| formula | symmetry | system | method | result |
|---|---|---|---|---|
| Pd2AuZn | - | (110) slab, about 9 Å thick, with Cu for the outermost Au | DFT (PBEsol) | work function φ 4.80 eV |
| Mn7PdN2 | P4/mmm | S substituting for N, 1 in 8 | DFT (r2SCAN) | D(E) averaged from about 0.4 eV below to about 0.4 eV above EF 0.521 states/eV per atom; DOS spin polarization near EF -51.54 %; largest on-site spin moment 4.069 μ_B |